Calculated properties

| crystal | symmetry | case | measured | method | bulk modulus [GPa] |
|---|---|---|---|---|---|
| NaLiS | F-43m | - | - | DFT (PBEsol) | 35 |
| TiMo2 | I4/mmm | - | - | DFT (r2SCAN) | 202 |
| AlN (aluminum nitride) | - | (0001) biaxial strain, ε = -1% | unstrained AlN (wurtzite, P63mc): bulk modulus = 210 GPa (300 K, adiabatic, derived from single-crystal stiffnesses) | DFT (PBEsol) | 213 |
| LaYNb2O8 | No. 5 | - | - | DFT (PBEsol) | 143 |